Q: What does DFT (r2SCAN) give for PbMg2F6 (P-31m)?
A: The optical dielectric constant is 2.34.

Q: What does derived from perturbation theory for the dielectric response (r²SCAN) give for monoclinic PbBiScSe<sub>4</sub> (P2/m)?
A: The refractive index for light polarised along the slowest principal axis is 3.78 and the mean Born dynamical charge on Pb is 5.41 e.